DFT results

Formula & Theory & Remark & Result \\
\hline
P63/mmc TlInS2(10-12) on Fd-3m Si(110) & r2SCAN+rVV10 with HSE06 band edges & - & hole barrier from TlInS$_{2}$ into Si 0.0700 eV; electron barrier from Si into TlInS$_{2}$ -0.262 eV \\
RuSi (110) [P2$_{1}$3] on BaTiO$_{3}$ (010) [Amm2] & r2SCAN+rVV10 with HSE06 band edges & - & hole barrier from RuSi into BaTiO$_{3}$ 3.15 eV; electron barrier from BaTiO$_{3}$ into RuSi 0.334 eV \\
BN (0001) [P6$_{3}$/mmc] on MoSe$_{2}$ (0001) [P6$_{3}$/mmc], fit 2 & r2SCAN+rVV10 with HSE06 band edges & - & hole barrier from BN into MoSe$_{2}$ -1.56 eV; electron barrier from MoSe$_{2}$ into BN 2.56 eV \\
RbBr (100) [Fm-3m] on Ge$_{2}$As$_{2}$Te$_{5}$ (0001) [P-3m1] & r2SCAN+rVV10 with HSE06 band edges & - & hole barrier from RbBr into Ge$_{2}$As$_{2}$Te$_{5}$ -2.03 eV; electron barrier from Ge$_{2}$As$_{2}$Te$_{5}$ into RbBr 2.88 eV \\
ZrMo$_{2}$O$_{8}$ (001) [C2/c] on CuGaSe$_{2}$ (110) [I-42d] & r2SCAN+rVV10 with HSE06 band edges & - & hole barrier from ZrMo$_{2}$O$_{8}$ into CuGaSe$_{2}$ -3.55 eV; electron barrier from CuGaSe$_{2}$ into ZrMo$_{2}$O$_{8}$ -0.579 eV \\
RbYS$_{2}$ (0001) [R-3m] on Al$_{2}$O$_{3}$ (0001) [R-3c] & r2SCAN+rVV10 with HSE06 band edges & - & hole barrier from RbYS$_{2}$ into Al$_{2}$O$_{3}$ 2.53 eV; electron barrier from Al$_{2}$O$_{3}$ into RbYS$_{2}$ -2.45 eV \\
Bi$_{2}$MgO$_{6}$ (110) [P4$_{2}$/mnm] on BaSnO$_{3}$ (110) [Pm-3m] & r2SCAN+rVV10 with HSE06 band edges & - & hole barrier from Bi$_{2}$MgO$_{6}$ into BaSnO$_{3}$ -0.192 eV; electron barrier from BaSnO$_{3}$ into Bi$_{2}$MgO$_{6}$ -1.71 eV \\
BiScO$_{3}$ (010) [Cc] on SrF$_{2}$ (110) [Fm-3m] & r2SCAN+rVV10 with HSE06 band edges & - & hole barrier from BiScO$_{3}$ into SrF$_{2}$ 2.64 eV; electron barrier from SrF$_{2}$ into BiScO$_{3}$ -2.84 eV \\
F-43m ZnS(110) on Pnma LaFeO3(100) & r2SCAN+rVV10 with HSE06 band edges & - & hole barrier from ZnS into LaFeO$_{3}$ 1.12 eV; electron barrier from LaFeO$_{3}$ into ZnS 0.864 eV \\
LaYO$_{3}$ (001) [Pnma] on KPrS$_{2}$ (10-14) [R-3m] & r2SCAN+rVV10 with HSE06 band edges & 4f levels left out & hole barrier from LaYO$_{3}$ into KPrS$_{2}$ -0.496 eV; electron barrier from KPrS$_{2}$ into LaYO$_{3}$ 2.78 eV \\
ZnSe (110) [F-43m] on Bi$_{2}$Al$_{4}$O$_{9}$ (010) [Pbam] & r2SCAN+rVV10 with HSE06 band edges & - & hole barrier from ZnSe into Bi$_{2}$Al$_{4}$O$_{9}$ 1.59 eV; electron barrier from Bi$_{2}$Al$_{4}$O$_{9}$ into ZnSe 0.0724 eV \\
Fm-3m CsF(110) on Pm-3m BaSnO3(110), fit 3 & r2SCAN+rVV10 with HSE06 band edges & - & hole barrier from CsF into BaSnO$_{3}$ -1.03 eV; electron barrier from BaSnO$_{3}$ into CsF 3.73 eV \\
BaMg$_{2}$As$_{2}$ (10-11) [P-3m1] on BaH$_{2}$ (001) [Pnma], fit 2 & r2SCAN+rVV10 with HSE06 band edges & - & hole barrier from BaMg$_{2}$As$_{2}$ into BaH$_{2}$ 1.77 eV; electron barrier from BaH$_{2}$ into BaMg$_{2}$As$_{2}$ -0.537 eV \\
MgF$_{2}$ (110) [P4$_{2}$/mnm] on Ag$_{3}$AsS$_{3}$ (11-20) [R3c] & r2SCAN+rVV10 with HSE06 band edges & - & hole barrier from MgF$_{2}$ into Ag$_{3}$AsS$_{3}$ -5.64 eV; electron barrier from Ag$_{3}$AsS$_{3}$ into MgF$_{2}$ 2.21 eV \\
GaSb (110) [F-43m] on Cu$_{3}$VSe$_{4}$ (110) [P-43m] & r2SCAN+rVV10 with HSE06 band edges & - & hole barrier from GaSb into Cu$_{3}$VSe$_{4}$ 0.678 eV; electron barrier from Cu$_{3}$VSe$_{4}$ into GaSb -0.404 eV \\
MoTe$_{2}$ (0001) [P6$_{3}$/mmc] on MgAl$_{2}$Se$_{4}$ (0001) [R-3m] & r2SCAN+rVV10 with HSE06 band edges & - & hole barrier from MoTe$_{2}$ into MgAl$_{2}$Se$_{4}$ 0.444 eV; electron barrier from MgAl$_{2}$Se$_{4}$ into MoTe$_{2}$ -0.306 eV \\
Cu$_{2}$S (100) [P4$_{3}$2$_{1}$2] on CeO$_{2}$ (110) [Fm-3m] & r2SCAN+rVV10 with HSE06 band edges & - & hole barrier from Cu$_{2}$S into CeO$_{2}$ 2.10 eV; electron barrier from CeO$_{2}$ into Cu$_{2}$S -0.0587 eV \\
ZnSe (100) [F-43m] on LiH (100) [Fm-3m] & r2SCAN+rVV10 with HSE06 band edges & - & hole barrier from ZnSe into LiH 0.767 eV; electron barrier from LiH into ZnSe -0.854 eV \\
SnF$_{4}$ (001) [I4/mmm] on BaSnO$_{3}$ (100) [Pm-3m] & r2SCAN+rVV10 with HSE06 band edges & - & hole barrier from SnF$_{4}$ into BaSnO$_{3}$ -4.27 eV; electron barrier from BaSnO$_{3}$ into SnF$_{4}$ -1.32 eV \\
PtS$_{2}$ (0001) [P-3m1] on AgAlSe$_{2}$ (101) [I-42d] & r2SCAN+rVV10 with HSE06 band edges & - & hole barrier from PtS$_{2}$ into AgAlSe$_{2}$ 0.0566 eV; electron barrier from AgAlSe$_{2}$ into PtS$_{2}$ -1.06 eV \\
KNiF$_{3}$ (110) [Pm-3m] on YFeO$_{3}$ (001) [Pnma] & r2SCAN+rVV10 with HSE06 band edges & - & hole barrier from KNiF$_{3}$ into YFeO$_{3}$ -2.07 eV; electron barrier from YFeO$_{3}$ into KNiF$_{3}$ 0.539 eV \\
Sr$_{3}$P$_{4}$ (110) [Fdd2] on Ga$_{2}$O$_{3}$ (100) [C2/m] & r2SCAN+rVV10 with HSE06 band edges & - & hole barrier from Sr$_{3}$P$_{4}$ into Ga$_{2}$O$_{3}$ 3.52 eV; electron barrier from Ga$_{2}$O$_{3}$ into Sr$_{3}$P$_{4}$ 0.853 eV \\
LaN (100) [Fm-3m] on CuInS$_{2}$ (110) [I-42d] & r2SCAN+rVV10 with HSE06 band edges & - & hole barrier from LaN into CuInS$_{2}$ -0.308 eV; electron barrier from CuInS$_{2}$ into LaN -0.855 eV \\
NaF (100) [Fm-3m] on InGaO$_{3}$ (10-12) [P6$_{3}$/mmc] & r2SCAN+rVV10 with HSE06 band edges & - & hole barrier from NaF into InGaO$_{3}$ -2.77 eV; electron barrier from InGaO$_{3}$ into NaF 2.77 eV \\
GeO$_{2}$ (110) [P4$_{2}$/mnm] on Tm$_{2}$O$_{2}$S (0001) [P-3m1], fit 2 & r2SCAN+rVV10 with HSE06 band edges & 4f levels left out & hole barrier from GeO$_{2}$ into Tm$_{2}$O$_{2}$S -3.79 eV; electron barrier from Tm$_{2}$O$_{2}$S into GeO$_{2}$ -4.17 eV \\
NaCl (100) [Fm-3m] on AlGaAs$_{2}$ (001) [P-4m2] [zincblende (100)] & r2SCAN+rVV10 with HSE06 band edges & - & hole barrier from NaCl into AlGaAs$_{2}$ -3.46 eV; electron barrier from AlGaAs$_{2}$ into NaCl 1.47 eV \\
RuSe$_{2}$ (100) [Pa-3] on SrTiO$_{3}$ (100) [Pm-3m] & r2SCAN+rVV10 with HSE06 band edges & - & hole barrier from RuSe$_{2}$ into SrTiO$_{3}$ 1.54 eV; electron barrier from SrTiO$_{3}$ into RuSe$_{2}$ -0.567 eV \\
CuAlSe$_{2}$ (103) [I-42d] on Rb$_{2}$Se (111) [Fm-3m], fit 2 & r2SCAN+rVV10 with HSE06 band edges & - & hole barrier from CuAlSe$_{2}$ into Rb$_{2}$Se -1.38 eV; electron barrier from Rb$_{2}$Se into CuAlSe$_{2}$ -1.70 eV \\
BeSe (110) [F-43m] on Bi$_{2}$Se$_{3}$ (0001) [R-3m] & r2SCAN+rVV10 with HSE06 band edges & - & hole barrier from BeSe into Bi$_{2}$Se$_{3}$ -0.515 eV; electron barrier from Bi$_{2}$Se$_{3}$ into BeSe 2.60 eV \\
Cmc21 Rb2S3(110) on P-3m1 ZrSe2(0001) & r2SCAN+rVV10 with HSE06 band edges & - & hole barrier from Rb$_{2}$S$_{3}$ into ZrSe$_{2}$ 0.200 eV; electron barrier from ZrSe$_{2}$ into Rb$_{2}$S$_{3}$ 1.75 eV \\
CaSnO$_{3}$ (010) [Pnma] on SrN$_{2}$O$_{6}$ (100) [Pa-3] & r2SCAN+rVV10 with HSE06 band edges & - & hole barrier from CaSnO$_{3}$ into SrN$_{2}$O$_{6}$ 1.47 eV; electron barrier from SrN$_{2}$O$_{6}$ into CaSnO$_{3}$ -0.103 eV \\
R-3m KYS2(10-11) on P63/mmc MoTe2(0001), fit 2 & r2SCAN+rVV10 with HSE06 band edges & - & hole barrier from KYS$_{2}$ into MoTe$_{2}$ -0.789 eV; electron barrier from MoTe$_{2}$ into KYS$_{2}$ 1.25 eV \\